PBEsol ΔSCF on r2SCAN+rVV10 geometries predicts that a Si atom (in C3H9Si; bonded to 3 C, and to O of the surface) of the adsorbed product of the step O-H* + SiMe3Cl → O-SiMe3* + HCl on α-Al2O3 (0001) (hydroxylated, bridging OH: 15.3 nm⁻²) (adsorption density 0.73 nm⁻²) (remark: not checked against measurements; the product may have lower forms) has a Si 2p3/2 binding energy shift relative to Si bonded to 3 C and one Cl in gas-phase SiMe3Cl of -2.01 eV.
r2SCAN ΔSCF on r2SCAN+rVV10 geometries gives a Si atom (in C3H9O3Si; bonded to 3 O, and to O of the surface) of the adsorbed product of the step O-H* + SiPh(OMe)3 → O-Si(OMe)3* + C6H6 on a-SiO2 (4.1 OH/nm²) (adsorption density 0.69 nm⁻²) (remark: not checked against measurements; one small patch, and a learned potential made the glass; the surface is metastable, as it has a lower form; the product may have lower forms) a core-level Si 2p3/2 binding-energy shift (relative to Si bonded to 3 O and C in gaseous SiPh(OMe)3) of 1.14 eV, an initial-state part of the Si 2p3/2 shift (relative to Si bonded to 3 O and C in gaseous SiPh(OMe)3) of 1.41 eV and a final-state (screening) part of the Si 2p3/2 shift (relative to Si bonded to 3 O and C in gaseous SiPh(OMe)3) of -0.27 eV.
HSE06 ΔSCF on r2SCAN+rVV10 geometries predicts that a Si atom (bonded to 4 Cl, and to 2 O of the surface) of intact adsorbed SiCl4 on a-HfO2 (6.7 OH/nm²) (adsorption density 0.84 nm⁻²) (remark: not checked against measurements; one small patch, and a learned potential made the glass; at best metastable, as a reacted form is lower) has a Si 2p3/2 BE shift from Si with 4 bonded Cl neighbors in SiCl4 vapor of -2.45 eV.